Q: What does HSE06+TS (on r2SCAN+D4's structures) give for Si(SO4)2 [P-3] (scheme: MBD, parts: layers)?
A: The exfoliation energy in HSE06+TS is 11.3 meV/Å².